{"formula": "Pt₂Se₂SiSn", "sg": "R3", "case": "temperature: 900, bands: hse06, carriers: holes, doping: 19", "xc": "perturbation theory (r2SCAN)", "high-frequency dielectric constant used as input to AMSET": 19.1}
{"formula": "PbCu2O2", "sg": "C2/c", "case": "(001) surface", "xc": "r2SCAN+U", "γ_surf [J m-2]": 0.66}
{"formula": "SnBi6Sb2Se", "sg": "Imm2", "xc": "r2SCAN+rVV10", "hyperbolic bandwidth [eV]": 0.00, "C* value in CIELAB colour space": 1, "L*": 90, "color coordinate a*": 0.00, "CIE 1976 colour parameter b*": 1, "solar-weighted absorptance of a planar surface [%]": 28}
{"formula": "(100)-oriented ScSe₂Tb surface", "sg": "Fd3̄m", "xc": "r2SCAN", "work function [eV]": 2.54}
{"formula": "MgCdSb4", "sg": "F222", "xc": "r2SCAN+rVV10", "ρ [g/cm³]": 5.60, "energy above the convex hull of competing phases [meV per atom]": 30, "crystal binding energy relative to isolated atoms [eV per atom]": 2.52}
{"formula": "(001)-oriented Ag₂Au₃Pd₃ surface", "sg": "I4̄m2", "xc": "r2SCAN", "γ_surf [J m-2]": 1.33}
{"formula": "AlBaGe", "sg": "P6₃/mmc", "xc": "r2SCAN", "shear modulus [GPa]": 38, "modulus of elasticity [GPa]": 91}
{"formula": "Ge₅Li₄Ni₅Ti₄", "sg": "I4̄", "case": "temperature: 600, bands: hse06", "xc": "Boltzmann transport at a constant relaxation time (r2SCAN's bands fitted to HSE06's, with spin-orbit coupling)", "Seebeck coefficient S at 600 K and zero doping [μV K⁻¹]": 185}